The reaction PH3(g) → PH2* + H* (dissociative adsorption) at the two atoms of one dimer (bare As and bare As) on bare AlAs(001)-c(4×4)β (middle dimer of its block, 1.28 nm² cell) was studied in RPBE//r2SCAN+rVV10 (remark: not checked against measurements), where its energy change on reactant adsorption (adsorbed minus separated) equals 0.14 eV.
Within r2SCAN+rVV10, the reaction Si3H8(g) → Si2H5* + SiH3* (dissociative adsorption; Si2H5 goes to the Si adatom and SiH3 to the Si rest atom) at an adatom and the nearest rest atom (bare Si and bare Si) on clean Si(111)-2×2 with adatoms (1.54 nm² cell) (remark: not checked against measurements) is found to have an energy change on reactant adsorption (adsorbed minus separated) of -0.50 eV and a ΔE from reactants at infinite separation to product of -2.21 eV.